Computed values

HSE06@PBE predicts that wurtzite aluminum nitride [P6$_{3}$mc, hexagonal] (+1.5% uniaxial strain along [11-20], other dimensions held) has a computed E$_{g}$ of 5.35 eV. Experimentally, unstrained AlN (2H, P63mc) has a band gap of 6.2 eV (direct).

DFT (r2SCAN) predicts that CdH$_{2}$O$_{4}$Ti [Pm, monoclinic] has a computed E$_{g}$ of 2.82 eV.

LAK gives Hf$_{2}$KLaO$_{6}$ [Amm2, orthorhombic] a computed E$_{g}$ of 4.31 eV.

DFT (PBE) gives HfSi$_{4}$Ta$_{2}$Zr [Pmm2, orthorhombic] (+1% biaxial strain in the (001) plane) a computed E$_{g}$ of 0.00 eV.

HSE06@PBE predicts that Cd$_{3}$S$_{2}$Se [C2/m, monoclinic] (-1.2% biaxial strain in the (001) plane) has a computed E$_{g}$ of 0.63 eV.

DFT (PBEsol) gives AsCl$_{2}$Mg$_{4}$N [I$\bar{4}$m2, tetragonal] (on the lattice of Mg4NPCl2) a computed E$_{g}$ of 1.34 eV.

DFT (r2SCAN) gives Cr$_{3}$Ga$_{2}$W$_{3}$ [Pmm2, orthorhombic] a computed E$_{g}$ of 0.00 eV.

DFT (PBE) gives ordered Ta$_{1.5}$Nb$_{1.5}$Ge [R32, rhombohedral] (+1.5% uniaxial strain along [0001], other dimensions held) a computed E$_{g}$ of 0.00 eV.